Computed values

Calculations on hole carriers in magnesium tetraboride (Pnma) with HSE06 with spin–orbit coupling yield a thermopower at 900 K for a doping level of 1e+18 cm⁻³ of 201 μV/K, a thermopower at 900 K for a doping level of 1e+19 cm⁻³ of 292 μV/K and a thermopower at 900 K for a doping level of 1e+20 cm⁻³ of 128 μV/K.
Calculations on hole carriers in Hg2CdO2(SO4) (P-1) with HSE06 with spin–orbit coupling yield a (S²σ/τ)_max at room temperature of 6.4 ×10¹⁰ W/(m K² s), a (S²σ/τ)_max at T = 600 K of 13 ×10¹⁰ W/(m K² s) and a (S²σ/τ)_max at T = 900 K of 15 ×10¹⁰ W/(m K² s).
With r2SCAN+rVV10 and r2SCAN, we obtain for Cs2SiSe4 (C2/m) a frequency of the strongest IR mode of 501 cm-1, a highest infrared intensity among the vibrational modes of 315 km/mol, an IR intensity summed over all modes of 809 km/mol and a highest LO frequency of the IR-active modes of 518 cm-1.
Calculations on hole carriers in indium vanadate (I41/amd) with r2SCAN with spin–orbit coupling yield a thermopower at 600 K for a doping level of 1e+18 cm⁻³ of 764 μV/K, a thermopower at 600 K for a doping level of 1e+19 cm⁻³ of 566 μV/K, a thermopower at 600 K for a doping level of 1e+20 cm⁻³ of 369 μV/K and a thermopower at 600 K for a doping level of 1e+21 cm⁻³ of 183 μV/K.
Calculations on Y9In3N2 (P-3m1) with r²SCAN yield a thermal pressure coefficient along the a axis at room temperature of 2.5 MPa/K, a thermal pressure coefficient along the b axis at room temperature of 2.5 MPa/K and a thermal pressure slope ∂P_th/∂T along c at room temperature of 2.4 MPa/K.
Calculations on yttrium indium oxide (P63/mmc) with r²SCAN (remark: has imaginary modes) yield an ε_inf of 4.01, an optical index n of 2.00, a n_max − n_min of 0.011, a below-gap reflectance of 0.111, an electronic polarizability of 8.45 Å³ per formula unit and a highest LO frequency of the IR-active modes of 629 cm-1.
With r2SCAN+rVV10, we obtain for ThTe2I2 (C2/m) an isochoric specific heat capacity (298 K) of 0.165 kJ/(kg K).
With r2SCAN+rVV10, we obtain for ZnGeF4 (C2/c) a vibrational Helmholtz free energy at 50 K of 42 meV atom⁻¹, a vibrational Helmholtz free energy at 100 K of 39 meV atom⁻¹, a vibrational Helmholtz free energy at 200 K of 24 meV atom⁻¹, a vibrational Helmholtz free energy at 298 K of -1 meV atom⁻¹, a vibrational Helmholtz free energy at 600 K of -118 meV atom⁻¹ and a vibrational Helmholtz free energy at 1000 K of -332 meV atom⁻¹.
With r²SCAN, we obtain for Ca2CuRh3O8 (Cm) (at 300 kelvin) a κ_ph ∥ a of 10 W/m·K, a lattice thermal conductivity along the b axis of 12 W/m·K and a lattice thermal conductivity along [001] of 9.2 W/m·K.
With r²SCAN, we obtain for usovite (Ba2CaMgAl2F14) (at 300 kelvin) a κ_ph of 1.5 W/m·K, an isotopically pure lattice thermal conductivity of 1.5 W/m·K, a polycrystalline lattice thermal conductivity (100 nm grain size) of 1.4 W/m·K, a lattice component of thermal diffusivity of 0.58 mm²/s, a C_V per unit volume of 2.64 MJ/(m³ K) and a C_v-weighted anharmonic phonon linewidth as % of frequency of 3.2.
With r²SCAN, we obtain for K2NiF4-type Rb2MgF4 (at 300 kelvin) a median free path ℓ of the phonons that carry heat of 21 nm, a median group velocity of heat-carrying phonons of 2.3 km/s and a τ_median of heat-conducting phonons of 7.8 ps.
With r2SCAN+rVV10, we obtain for PdSe2Br6 (P-1) a phonon cutoff frequency of 285 cm-1, a zone-center wavenumber ν_LO of the highest longitudinal mode of 282 cm-1, a centroid of the phonon DOS of 120 cm-1, a Debye temperature θ_D from the average phonon frequency of 230 K, a largest phonon DOS gap of 38 cm-1 and an E_ZPE of 22.3 meV atom⁻¹.